[HISS] interstitial H in amorphous InGaZnO4 (remark: a learned potential made the glass; not checked against measurements; some of its traps are shallow in r2SCAN, and may ionise in a larger cell): standard deviation over samples of the transition level (+1/-1, between each charge's most stable site) = 0.20 eV